Calculated properties

| crystal | space group | case | measured | functional | remark | result |
|---|---|---|---|---|---|---|
| Mo3WSi8 | Immm | (010) surface, 3.9 Å film | - | WC | doubtful: it includes the strain energy of another functional's geometry | surface energy per unit area 2.56 J m-2 |
| S2Se2SnTi | C2/m, monoclinic | - | - | PBE+D3(BJ) | - | density of states within about 0.2 eV of the Fermi energy 0.281 states/eV per atom |
| WSeS | Cm | - | - | PBE+D3(BJ) | - | average high-frequency dielectric constant 12.51; direction-averaged n(0) 3.537 |
| SeSnTe | P3m1, trigonal | (11-20)-oriented surface, t_film = 8.3 Å | - | PBEsol | - | density of states within about 0.2 eV of the Fermi energy 0.455 states/eV per atom |
| GeSiTi | C2/c, monoclinic | (010)-oriented surface, t_film = 16.7 Å | - | PBEsol | - | mean nearest-neighbor separation 2.552 Å; separation of the film's two opposite outermost atomic planes 15.84 Å; minimum interatomic distance 2.516 Å |
| Ag3BiIn2O6 | C2/m, monoclinic | (010)-oriented surface, t_film = 5.1 Å | - | r2SCAN | - | E_vac − E_VBM 4.91 eV |
| InGa2Al2Sb2As3 | Cm | - | - | AM05 | - | computed band-gap energy 0.22 eV |
| B-type O3Sc2 | - | (100)-oriented surface, t_film = 4.3 Å | - | PBE | - | electron affinity 1.91 eV |
| LiNbS3 | R3c, rhombohedral | - | - | PBE | - | computed band-gap energy 0.84 eV |
| O4VW | Cmmm, orthorhombic | (100)-oriented surface, t_film = 13.3 Å | - | PBE | - | net magnetization 0.29 μ_B/atom |
| NaZnSb | P4/nmm | (100) surface, 8.8 Å film | - | RPBE | - | E_vac − E_VBM 3.10 eV |
| ordered AlP0.4As0.6 | I-4m2, tetragonal | (100)-oriented surface, t_film = 7.9 Å | - | r2SCAN | - | mean nearest-neighbor separation 2.380 Å; separation of the film's two opposite outermost atomic planes 6.586 Å; minimum interatomic distance 2.328 Å |
| zinc-blende ZnSe | F-43m | (110) surface, 10.1 Å film | surface energy 0.6 J/m² ((110) face, fracture energy, fracture experiments) | LDA | doubtful: it includes the strain energy of another functional's geometry | surface energy per unit area 0.51 J m-2 |
| PdPtSbBi | P3m1 | neutral Pt-on-Bi antisite, 36-atom cell | - | PBE | doubtful: the average over energy may be far from the value at the Fermi level itself, and can even change the other way | density of states within about 0.4 eV of the Fermi energy 0.557 states/eV per atom |
| RuNbO4 | Cmmm | (100) surface, 13.0 Å film | - | PBEsol | - | WF 4.89 eV |
| PtNi3 | C2/c | (001) surface, 3.7 Å film | - | PBE | - | surface energy per unit area 2.05 J m-2 |
| GeMoSi5W2 | Cm, monoclinic | neutral germanium on the silicon site (Ge_Si) (next to 3 Mo, 5 Si and 2 W), 27-atom simulation cell | - | PBE | - | mean outward relaxation of the nearest neighbours around the defect 0.023 Å; largest atomic shift in the host crystal 0.032 Å |
| Te2Zr | P-3m1, trigonal | freestanding sheet, thickness of 2 layers | - | LDA | - | WF 5.17 eV |
| Al2SbAs | P-4m2 | In substituting for Al, 1 in 16 | - | PBE+D3 | doubtful: it includes the strain energy of another functional's geometry | substitution energy E_sub 0.30 eV |
| CdSb-type SbZn | - | - | formation enthalpy -19 kJ/mol (rhombic, 298 K) | PET-OMat-S+D3(BJ) (machine-learned potential) | - | heat of formation 0.03 eV atom⁻¹ |
| BiTe3Y | R3m, rhombohedral | +0.8% biaxial strain in the (0001) plane | - | PBE+D3(BJ) | - | lattice parameter a 4.358 Å; c 30.53 Å |
| E-phase NiSiTi | - | (100)-oriented surface, t_film = 9.2 Å | - | PBE | - | density of states within about 0.2 eV of the Fermi energy 0.689 states/eV per atom |
| HfZr2SnO8 | P-42m | - | - | PBE | - | atomic volume 11.4 Å³/atom |
| InGa3AlP5 | R3m | - | - | PBEsol | - | polycrystalline transverse sound velocity 3.387 km/s; Debye temperature from elastic constants 405.2 K |